Calculated properties

compound	system	method	remark	ferroelectric switching barrier [meV per formula unit]
polar orthorhombic Hf₀.₅Zr₀.₅O₂ (space group 29) with a cation-site Ce fraction of 6.25%	(001) film under 0% biaxial strain, one quasirandom Hf₁₅Zr₁₅Ce₂O₆₄ supercell, lowest of the unconstrained polarization-reversal paths found, 32 f.u. reversed	HSE06 on r²SCAN+rVV10 geometries	not checked against measurements	42.7
polar orthorhombic (Pca21) HfO2 with Sn on 18.8% of the cation sites	stress-free, one quasi-random Hf26Sn6O64 cell, lowest unconstrained path found for polarization reversal in 32 formula units	r2SCAN	not checked against measurements; the path passes a structure below both polar states; the saddle is unconfirmed; its saddle is one of uniform reversal	7.3